DFT results

Formula; Symmetry; Case; Functional; Remark; Result
ordered Mg₀.₇₅Hg₀.₂₅Se; P4̄3m; Tl-for-Hg substitution (Tl_Hg), 1 of 4 replaced; HSE06; -; "theoretical widest gap in the density of states around E_F 1.201 eV; theoretical E_gap (HOMO-LUMO) 0.167 eV; net spin magnetic moment per cell 1 μ_B; maximum local spin moment 0.206 μ_B"
Ga₂Cd₃GeO₈; Cm; neutral O vacancy (V_O) (site 2 of 8), 28 atoms per supercell; r²SCAN+D3(BJ)-ATM; -; "theoretical widest gap in the density of states around E_F 0.783 eV; theoretical E_gap (HOMO-LUMO) 0.783 eV"
Fe₂Ge₃; P4̄c2; Si-for-Ge substitution (Si_Ge) (5-fold site), 1 of 24 replaced; r²SCAN; -; "theoretical widest gap in the density of states around E_F 0.295 eV; theoretical E_gap (HOMO-LUMO) 0.295 eV"
SmSeO₃Cl; Pnma; -; HSE06; doubtful; theoretical widest gap in the density of states around E_F 3.852 eV